First-principles data

rMS-RPBEl gives TaNbCo3Ni3 (Amm2) (remark: doubtful: it includes the strain energy of another functional's geometry) a formation enthalpy of -0.3 eV atom⁻¹. PET-OMat-S (machine-learned potential) gives NbTaGe (P4/nmm) a C44 of 31.75 GPa and a polycrystalline Poisson's ratio ν (Hill average) of 0.378.